Calculated properties

hexagonal HoGdH2I4 in P-6m2 by r2SCAN+rVV10 → m_e* (DOS) 25 mₑ, effective density of states at the conduction band edge at room temperature 3.2e+21 cm⁻³, energy distance to the next-lowest conduction band with the same spin orientation 0.00 eV, hole effective mass 1.2 mₑ, valence band DOS mass 2.1 mₑ, valence band effective density of states N_v at room temperature 7.4e+19 cm⁻³
monoclinic EuKAsO4 in P21/m by r2SCAN+U → average on-site plus induced spin moment μ_s per Eu 6.99 μB
trigonal SbTeBr in P3m1 by r2SCAN+rVV10 → m_e* (DOS) 0.23 mₑ, effective density of states at the conduction band edge at room temperature 2.7e+18 cm⁻³, energy separation to the next conduction band 0.62 eV, hole effective mass 0.60 mₑ, valence band DOS mass 0.74 mₑ, valence band effective density of states N_v at room temperature 1.6e+19 cm⁻³
C16H22N2O5 in P1 by r2SCAN+rVV10 → E_hull 141 meV/atom, cohesive energy (E_coh) 4.74 eV per atom, crystal density 1.42 g/cm3
SrPdSi2 in Cmcm by DFT-r2SCAN → ρλ along the worst axis 27.4 ×10⁻¹⁶ Ω m²
orthorhombic TiGeSi in Cmcm by DFT-r2SCAN → magnitude of e²qQ/h at the Ge site 70.7 MHz, highest NQR transition frequency for Ge 11.7 MHz, V_zz(Si) -2.78 ×10²¹ V/m², η of the EFG at Si 0.02
hexagonal intermetallic La3Rh2PtSn3 in P-62m by DFT-r2SCAN → density of states at the Fermi level with spin-orbit coupling 0.52 per eV per atom
Hg3BrF in Imm2 by r2SCAN+rVV10 → number of 5d electrons per mercury atom in filled states 10, centroid of the occupied Hg 5d PDOS (E_VBM = 0) -5.87 eV, number of 4p electrons per bromine atom in filled states 5.7, centroid of the occupied Br 4p PDOS (E_VBM = 0) -2.48 eV, number of 2p electrons per fluorine atom in filled states 5.8, centroid of the occupied F 2p PDOS (E_VBM = 0) -3.89 eV
monoclinic Y6C2NS3 in C2/m by DFT-r2SCAN → B_0 116 GPa
hexagonal Y5Te3 (yttrium telluride) in P63/mcm by r2SCAN+rVV10 → elastic shear modulus 31.1 GPa, Young's modulus 81.2 GPa, Poisson's coefficient ν 0.30, crystal density 6.38 g/cm3, bulk modulus 69.2 GPa, universal anisotropic index 0.55
tetragonal BaSn2P2 (barium tin phosphide) in P42mc by r2SCAN+rVV10 → centroid of the occupied P 3p PDOS (E_VBM = 0) -2.03 eV
Sm3FeGaS7 in P63 by DFT-r2SCAN → mean atoms-in-molecules (AIM) basin volume for Sm 17.6 Å3, mean atoms-in-molecules (AIM) basin volume for Fe 10.7 Å3, mean atoms-in-molecules (AIM) basin volume for Ga 11.6 Å3, mean atoms-in-molecules (AIM) basin volume for S 25.9 Å3